First-principles data

crystal; symmetry; method; result; observed
AgBiAs2S6; P312, #149; DFT-HSE06; formation energy per atom -0.12 eV atom⁻¹; -
mercury vanadium oxide (Hg3V2O8); P21/c, #14; DFT-r2SCAN; formation energy per atom -1.55 eV atom⁻¹; -
PbI2; P63/mmc; rev-vdW-DF2; formation energy per atom -0.56 eV atom⁻¹; PbI2 (CdI2 type, P-3m1): formation enthalpy -41.85 kcal/mol (298 K)
ordered Ba0.5Sr0.5Tl3; P-6m2, #187; DFT-r2SCAN; "solar absorptance α_s (flat surface) 32 %; −ε_1/ε_2 at 633 nm 0.74; power reflection coefficient at 633 nm 72 %; luminous transmittance in daylight (10 nm film) 24 %; polarization-dependent reflectance difference (633 nm) 14 points"; -
InTiTaO6; P21/c; DFT-HSE06; "calculated smallest valence-to-conduction band separation at the same k-point 5.13 eV; density 7.09 g cm⁻³; energy relative to the most stable decomposition products 17 meV/atom"; -
zirconium beryllium boride (ZrBeB); Immm, #71; DFT-r2SCAN; total magnetic moment per atom 0.00 μB/atom; -
Ar3Hg; P63/mmc, #194; r2SCAN+D3; "electron effective mass in the lightest direction 0.18 m0; electron density-of-states effective mass 5.64 m0; interband spacing to the next-higher band at the electron band edge 0.00 eV; minimum CB to CB+1 separation ΔE_min around the CBM 0.00 eV; effective hole mass m_h* along the direction of smallest mass 0.32 m0; density of states effective mass of holes m_dh 6.91 m0"; -
Na7CdBC57; P1, #1; DFT-r2SCAN; total magnetic moment per atom 0.00 μB/atom; -